Computed values

Tl2In3Cl2Br3 (Cm, no. 8) / optB88-vdW (remark: doubtful: the cell and its end members may not have kept one structure) / formation energy referenced to the C2/m phases of Tl5Cl2Br3 and In5Cl2Br3 0.205 meV per atom